{"compound": "3C-SiC:NV⁻ at an applied strain of (−1, −1, +2)%", "method": "VASP (PBE, k-mesh)", "ZPL position [eV]": 1.050, "Δμz [D]": -0.222}
{"compound": "NV⁻ in 3C-SiC with cap Sn+Ge and back C at (−2, −2, +0.5)% strain", "method": "VASP (PBE, k-mesh)", "ZPL position [eV]": 0.9761, "τ_rad [ns]": 107, "Δμz [D]": 1.14}